Simulation summary

| Compound | System | Functional | Remark | TS distance between the W and O atoms that become bonded [Å] | TS distance between the H and O atoms that become bonded [Å] | TS distance between the H and Cl atoms that become bonded [Å] | R(O-H) in the transition-state geometry, shorter of the two bonds broken [Å] | TS bond length of the longer of the two O–H bonds that are cleaved [Å] | d(W–Cl) at the TS (bond cleaved) [Å] |
|---|---|---|---|---|---|---|---|---|---|
| hydroxylated (101) surface of α-cristobalite SiO$_{2}$, 4.9 OH nm⁻², all single silanols | reaction O-WCl4* + H2O2 → O-WCl3(OOH)* + HCl (co-reactant's ligand exchange; following O-H* + WCl5 → O-WCl4* + HCl; the grafted W is bonded to one O and one OH of the surface), A = 1.63 nm² per surface cell | r2SCAN+rVV10 | the saddle may be that of another motion | 1.93 | 0.97 | 1.31 | 1.70 | 2.01 | 3.80 |